Calculated properties

According to HSEsol, an isolated sheet of Ge4 Se1 Te3 has a theoretical smallest direct gap of 1.301 eV.

According to r2SCAN+D3(BJ), ZnSc2O4 spinel has a theoretical smallest direct gap of 3.689 eV.

At the DFT-PBEsol level, LiIO3 (P63) (+3% uniaxial strain along [0001]) shows a lattice constant a of 5.391 Å, a lattice constant c of 5.215 Å, a density of 4.602 g/cm³, a mean distance to the nearest neighbour of 1.881 Å, a shortest distance from I to its first shell of neighbours of 1.832 Å and a longest distance from I to its first shell of neighbours of 1.832 Å. Experimentally, unstrained LiIO3 (P63) has a = 5.481 Å. Experimentally, unstrained LiIO3 (α, P63) has a density of 4.488 g/cm³ (single crystal).

According to DFT-r2SCAN, Ba3 O12 Sn2 Sr1 Zr2 (I4mm) has a theoretical band gap of 3.18 eV.

At the DFT (LDA) level, Mo2 S5 Se3 W2 (P3m1) ((0001) biaxial strain, ε = -1.5%) shows a theoretical smallest direct gap of 0.893 eV.

According to DFT-PBEsol, Ge4SSe2Te (Pm) has a theoretical band gap of 0.60 eV.

At the DFT (LDA) level, an isolated sheet of Ge1 Sb2 Se1 Te3 (uniaxial ΔL/L_0 = +2.4% along the in-plane direction orthogonal to a shortest lattice vector) (remark: doubtful) shows an electron affinity of 5.33 eV.

At the DFT-PBE level, Al1 La2 O6 Sc1 (R-3) (+1% uniaxial strain parallel to [1-100]) shows a volume of 12.4 Å³/atom.